First-principles data

Crystal  Case  Theory  Adsorbate-induced VL shift vs. the surface before adsorption [eV]
(101)-oriented α-cristobalite SiO2 with a single-silanol surface concentration of 4.9 × 10¹⁴ cm⁻²  intact adsorbed 1,2,4-triazole, adsorbate coverage of 0.61 per nm²  r2SCAN on r2SCAN+rVV10 geometries  -0.31